{"formula": "ZB indium(III) phosphide", "case": "(P(In)–S(P)) defect complex, trigonal C_3v center, charge q = +1", "xc": "HSE06 at r2SCAN's lattice", "remark": "further local modes may be missing", "average distance between the defect P atom and 3 neighboring P atoms (64-site supercell, single k-point) [angstrom]": 2.267, "⟨d(S–In)⟩ (defect S, 3 neighbors, 64-site cell, 1 k-point) [angstrom]": 2.516}